Simulation summary

Compound	Space group	Case	Theory	Remark	E_surf [J m-2]
rhombohedral HfZrCu6	R-3, No. 148	(11-20) facet, slab thickness = 7.4 Å	DFT (PBEsol)	-	1.93
orthorhombic NbW	Cmmm, No. 65	(0 1 0) facet, slab thickness = 4.5 Å	SevenNet-0 (machine-learned potential)	-	2.98
Ti4N5	I4/m	(100) surface, 6.6 Å film	HSE06 hybrid DFT	doubtful: it includes the strain energy of another functional's geometry	1.56
TiNb7	I4/mmm	(100) surface, 4.6 Å film	PET-OMAD-S (machine-learned potential)	-	2.09
Cd2Zn3S3Se2	Imm2	(100) surface, 7.9 Å film	r2SCAN+SOC	doubtful: it includes the strain energy of another functional's geometry	0.43
orthorhombic LiO	Pnma, No. 62	(0 0 1) facet, slab thickness = 12.3 Å	r2SCAN+rVV10	-	1.19
WFe2Al	P4/mmm	(110) surface, 8.1 Å film	BLYP	doubtful: it includes the strain energy of another functional's geometry	1.76
monoclinic K2N2Cl	C2/m, No. 12	(0 1 0) facet, slab thickness = 8.4 Å	PET-MAD-S 1.6 (machine-learned potential)	-	0.31
Ag2PdO2	Immm	(010) surface, 6.7 Å film	LAK	doubtful: it includes the strain energy of another functional's geometry	0.78
SrSbO2Cl	P21/m	(110) surface, 10.5 Å film	r2SCAN meta-GGA	-	0.40
monoclinic Nb3Rh7	C2/m, No. 12	(1 0 0) facet, slab thickness = 13.7 Å	HSE12s	doubtful: it includes the strain energy of another functional's geometry	2.56
rhombohedral CoPt4	R-3m, No. 166	(10-11) facet, slab thickness = 4.7 Å	PET-OMat-S (machine-learned potential)	-	1.74